First-principles data

According to PBE+D3(BJ), a sheet of 3R-niobium(IV) selenide (No. 160) (4 layers) has a density of states within about 0.2 eV of the Fermi energy of 0.877 states/eV per atom.